First-principles data

formula, system, method, remark, (-1/-2) charge transition level above the VBM of amorphous In₃GaZn₂O₈ [eV]
O-site C near the a-HfO₂/a-In₃GaZn₂O₈ interface, 0.5 Å into the a-In₃GaZn₂O₈ from interface 1, HISS, one site in one model; one charge is only metastable; the glass itself may hold the carrier; the same calculation in HSE06 missed its lab check, 3.55